First-principles data

[PBE0@PBE] CdP₂O₆ (cadmium metaphosphate) (C2/c): computed smallest direct gap = 6.538 eV